Computed values

N on Si's site next to Zn on Si's site in diamond cubic Si (Fd-3m) (charge -1, C3v symmetry, local vibrational mode: the only one, 2-fold degenerate) was studied in PBEsol at r²SCAN's lattice, where its ω_harm (64-site cell, 1 k-point) equals 610 cm^-1.

Within r²SCAN, Cl on C's site next to interstitial H in 4H-SiC (P63mc) (4H polytype, charge +1, C1 symmetry, local vibrational mode: the 2nd highest of 3, a bend or wag of H across its bond to Si) is found to have a harmonic wavenumber ν̃ of 1401 cm^-1 and a harmonic frequency with the defect's H replaced by D of 1040 cm^-1.

Within r²SCAN+rVV10, the band of the symmetric C-H stretch of CH3 bonded to Si (2 modes per cell) at the reacting site after the step O-H* + SiMe3Cl → O-SiMe2Cl* + CH4 on a-SiO2 with 4.1 surface OH sites per nm² (in-plane cell area of 1.5 nm²) (remark: such values missed their lab check in r2SCAN+rVV10; one small patch, and a learned potential made the glass; the product may have lower forms) is found to have an intensity-weighted mean harmonic frequency of 3023 cm^-1, a Morse-corrected vibrational frequency of 2897 cm^-1 and a harmonic frequency ω of the deuterated analog (D for H) of 2172 cm^-1.

The band of the rock of CH3 bonded to N (mixed with the antisymmetric N-C stretch of CH3 bonded to N; the 2nd highest in wavenumber of 3 such; 10 modes per cell) at the reacting site after the step N-H* + Hf(NMe2)4 → N-Hf(NMe2)3* + HNMe2 on saturated AlN(10-10) with one Al–NH2 bond per topmost Al and one N–H bond per topmost N (in-plane cell area of 0.9 nm²) was studied in GGA-PBEsol (remark: the product may have lower forms), where its intensity-weighted mean harmonic frequency equals 1097 cm^-1.

Within GGA-PBEsol, the band of the rock of NH2 bonded to Si (the lower in wavenumber of 2 such; 2 modes per cell) at the reacting site after the step N-H* + MoF6 → N-MoF5* + HF on (0001) surface of β-Si3N4 bearing 6.0 NH2 and 6.0 NH per square nanometer (in-plane cell area of 1.5 nm²) (remark: such values missed their lab check in r2SCAN+rVV10; the product may have lower forms; less sure, as it couples to atoms that were held) is found to have an intensity-weighted mean harmonic frequency of 799 cm^-1.

Within GGA-PBEsol, the band of the bend of OH bonded to two Al (the 3rd highest in wavenumber of 3 such; 2 modes per cell) at the reacting site before the step O-H* + MoF6 → O-MoF5* + HF on hydroxylated alpha-Al2O3 (0001) carrying 15.3 × 10¹⁴ bridging OH/cm² (in-plane cell area of 1.4 nm²) (remark: such values missed their lab check in r2SCAN+rVV10; less sure, as it couples to atoms that were held) is found to have an intensity-weighted mean harmonic frequency of 737 cm^-1.

Within r²SCAN+rVV10, the band of the O-H stretch of OH bonded to two Hf (the 3rd highest in wavenumber of 3 such; one mode per cell) on amorphous HfO2 with 6.7 OH per nm² (1.2 nm² cell) (remark: such values missed their lab check in r2SCAN+rVV10; one small patch, and a learned potential made the glass) is found to have a band position (harmonic approximation) of 3754 cm^-1, a Morse-corrected vibrational frequency of 3567 cm^-1 and a harmonic frequency ω of the deuterated analog (D for H) of 2731 cm^-1.

Within ωB97X-D3(BJ), gaseous NiO(OH) (name: hydroxooxonickel) is found to have a harmonic frequency ω_1 (of 6 modes, lowest first) of 140 cm^-1, a harmonic frequency ω_2 (of 6 modes, lowest first) of 191 cm^-1, a harmonic frequency ω_3 (of 6 modes, lowest first) of 532 cm^-1, a harmonic frequency ω_4 (of 6 modes, lowest first) of 656 cm^-1, a harmonic frequency ω_5 (of 6 modes, lowest first) of 731 cm^-1 and a harmonic frequency ω_6 (of 6 modes, lowest first) of 3923 cm^-1.